crystal & functional & net charge of the adsorbed species by Bader analysis [e] & ΔΦ upon adsorption (1 adsorbate per 0.97 nm²) [eV] & maximum harmonic vibrational wavenumber of the adsorbate [cm^-1] \\
\hline
RuH on Ru/Si-terminated RuSi(110) (CsCl prototype) & rev-vdW-DF2 & -0.78 & -0.31 & 1369 \\